According to PET-OMat-S+D3(BJ) (machine-learned potential), In2S2Se in R-3m has an average volume per atom of 23 Å³ per atom.